- monoclinic ZrO2 [P21/c], Cr on Zr's site, charge +1, spin 1/2, about C1 symmetry, nucleus: Cr with 6 O at 1.62 to 2.28 Å, part of the defect and with the most spin: DD-PBE0 on HSE06 geometries (remark: not checked against measurements) quadrupole coupling eQVzz/h of ⁵³Cr -33.8 MHz